GGA-PBEsol gives Sr₂BaAs₂ [P-3m1] (remark: doubtful: the cell and its end members may not have kept one structure) an E_mix (ref. Sr₃As₂ and Ba₃As₂, both P-3m1) of -14.26 meV/atom.